Calculated properties

Co(0001) (clean surface), adsorbed product of the step H2 → H* + H* (H2 dissociates at a bond to H), coverage 1.19 per nm² by r2SCAN on r2SCAN+rVV10 geometries (remark: the product may have lower forms) -> work function Φ of the adsorbate/substrate system 4.99 eV
bare Pt(111), adsorbed atomic N, coverage 0.94 per nm² by r2SCAN on r2SCAN+rVV10 geometries -> work function Φ of the adsorbate/substrate system 5.80 eV